Computed values

r2SCAN+rVV10 run on hexagonal ZnBe3Te4 in #186 finished: density = 5.26 g/cm³, energy above competing phases = 17 meV/atom, cohesive energy = 3.38 eV/atom
r2SCAN+rVV10 run on monoclinic Mn2Ga3Se6 in #12 finished: largest atomic moment = 4.31 μB, magnetisation = 0.00 T, lead of parallel spins over the best other order = -55 meV per magnetic atom